Calculated properties

Cd on Sn's site in rutile SnO2 (P42/mnm) (charge 0, spin 1, about D2h symmetry) was studied in DD-PBE0 on HSE06 geometries, where its net spin magnetization summed over all Cd sites equals 0.24 electrons, its net spin magnetization summed over all O sites equals 1.79 electrons and its net spin magnetization summed over all Sn sites equals -0.03 electrons.
Within HSE06 hybrid DFT, a Cd_Ga center in beta-gallium(III) oxide (charge +1, spin 1, on the Ga site with 6 O at a mean 2.00 Å, about Cs symmetry) is found to have a net spin magnetization summed over all Cd sites of 0.19 electrons, a net spin magnetization summed over all Ga sites of -0.03 electrons and a net spin magnetization summed over all O sites of 1.84 electrons.